DD-RSH-CAM predicts that a Br dopant on an O site (Br(O)) in β-Ga₂O₃ (4i position, fractional coordinates 0.16, 0, 0.61) (remark: further charges may be stable) has a (0/+1) donor level above the valence band of 5.70 eV and a (0/+1) donor level below the conduction band of 0.03 eV.
DD-RSH-CAM gives a Sr dopant on an Ag site (Sr(Ag)) in orthorhombic TlAgTe (space group Pnma) a (0/+1) donor level above the valence band of 1.07 eV and a (0/+1) donor level below the conduction band of 0.00 eV.
r²SCAN predicts that a Si–Ti defect pair (Si(Al)–Ti(Al)) in w-AlN (remark: at or just beyond a band edge in HSE06) has a (-2/-1) double acceptor level above the valence band of 5.11 eV.
DD-RSH-CAM gives C on B's site in B2CS (space group I-42d) a (-1/+1) transition level above the valence band of 1.75 eV and a (-1/+1) transition level below the conduction band of 0.56 eV.
HSE predicts that In on Ca's site in CaIn2F8 (space group C2/m) (remark: further charges may be stable) has a (-1/+1) transition level above the valence band of 6.12 eV and a (-1/+1) transition level below the conduction band of 0.78 eV.
r2SCAN with HSE06 band edges gives a Hf dopant on an Er site (Hf(Er)) in xenotime ErPO₄ (remark: 4f levels left out) a (0/+1) donor level above the valence band of 6.04 eV, a (0/+1) donor level below the conduction band of 2.05 eV, a (-3/-2) triple acceptor level above the valence band of 7.09 eV and a (-3/-2) triple acceptor level below the conduction band of 0.99 eV.
PBE0 gives a N–Ti defect pair (N(O)–Ti(Hf)) in monoclinic HfO₂ (remark: the host may rearrange around N_O–Ti_Hf(+5)) a (+3/+5) transition level above the valence band of 1.19 eV.
HSE gives a Zr-on-Ca antisite defect (Zr(Ca)) in orthorhombic Ca₂ZrO₄ (space group Pbam) (remark: further charges may be stable) a (+1/+2) double donor level above the valence band of 4.80 eV, a (+1/+2) double donor level below the conduction band of 0.66 eV, a (0/+1) donor level above the valence band of 5.13 eV and a (0/+1) donor level below the conduction band of 0.34 eV.
HSE predicts that F on O's site in Au2O(SeO3)2 (space group Pba2) (site 2a at 0 0 0.69) (remark: further charges may be stable) has a (0/+1) donor level above the valence band of 1.59 eV, a (0/+1) donor level below the conduction band of 1.40 eV, a (-1/0) acceptor level above the valence band of 2.40 eV and a (-1/0) acceptor level below the conduction band of 0.59 eV.
DD-RSH-CAM predicts that interstitial Ag (Agᵢ) in rhombohedral AgBS₂ (space group R3c) has a (-1/+1) transition level above the valence band of 2.73 eV and a (-1/+1) transition level below the conduction band of 1.13 eV.
r2SCAN+rVV10 with HSE06 band edges gives a N dopant on an O site (N(O)) in triclinic Te₃SeO₈ (space group P1̄) (2i position, fractional coordinates 0.24, 0.97, 0.43) a (+2/+3) triple donor level above the valence band of 1.01 eV and a (+2/+3) triple donor level below the conduction band of 2.95 eV.
HSE predicts that a S-site vacancy (V(S)) in tetragonal ordered ZnSe₀.₅S₀.₅ (space group P4̄m2) (remark: further charges may be stable) has a (0/+2) transition level above the valence band of 1.54 eV, a (0/+2) transition level below the conduction band of 1.21 eV, a (-2/0) transition level above the valence band of 2.56 eV and a (-2/0) transition level below the conduction band of 0.19 eV.